Calculated properties

Crystal	Space group	Method	Result
tetragonal Ac2MnO4	I4/mmm, tetragonal	r²SCAN+rVV10	density 8.43 g/cc; energy relative to competing phases 93 meV/atom; energy of cohesion 6.34 eV/atom
rhombohedral SrTi2O2	R-3m, rhombohedral	r²SCAN	density 5.31 g/cc; energy relative to competing phases 226 meV/atom; energy of cohesion 5.53 eV/atom; density of states at the Fermi level 0.25 per eV per atom
trigonal Sr2AuH3	P-3m1, trigonal	r²SCAN	density 5.73 g/cc; energy relative to competing phases 110 meV/atom; energy of cohesion 2.92 eV/atom
rhombohedral Y2CoRu3	R-3m, rhombohedral	r²SCAN	density 8.71 g/cc; energy relative to competing phases 12 meV/atom; energy of cohesion 5.57 eV/atom; density of states at the Fermi level 0.67 per eV per atom